Calculated properties

Crystal  Symmetry  System  Theory  Remark  Result
ScGaSe₂Te  No. 160  -  r²SCAN+D3(BJ)  -  density of states at the Fermi energy 0.195 states/eV per atom
ScBi₂AlO₆  No. 146  -  DFT (PBE)  -  elastic stiffness coefficient c33 155.3 GPa; elastic stiffness coefficient c44 48.63 GPa; VRH Poisson's ratio 0.335; aggregate compressional wave velocity V_P 5.369 km/s; shear sound speed (polycrystalline) 2.675 km/s; Debye temperature derived from elastic moduli 375.9 K
CsCl-type AuTi  -  -  DFT (LDA)  -  theoretical bandgap 0.00 eV
GaAl₃O₆  No. 146  +2.4% biaxial (0001) strain at constant perpendicular cell length  DFT (PBE)  -  hole effective mass (harmonic mean over directions) 1.868 m_e; ΔE vs. the undeformed cell 17.13 meV per atom; mean biaxial stress (tension positive) 12.43 GPa
Sr₃CuFe₂O₆  No. 123  -  DFT (r2SCAN)  -  net magnetic moment μ 0.58 μB per atom
VMoGe₂Si₂  No. 22  -  PET-OMat-S (machine-learned potential)  -  lowest zone-centre optic mode frequency (negative when imaginary) 125.1 cm⁻¹
Ga₅PAs₃Sb  No. 8  -  PET-MAD-S 1.6 (machine-learned potential)  -  lowest zone-centre optic mode frequency (negative when imaginary) 63.18 cm⁻¹
hcp Co  No. 194  -  DFT (PBEsol)  without LO-TO splitting  highest optical phonon frequency at Γ 269 cm⁻¹